crystal  functional  remark  thermochemical onset at 0 K [eV]
gas-phase reaction e + Mo(NH2) → Mo⁺ + NH2 + 2e  r2SCAN-D4//ωB97X-D3(BJ)  not checked against measurements; a structure keeps a stray imaginary mode  10.07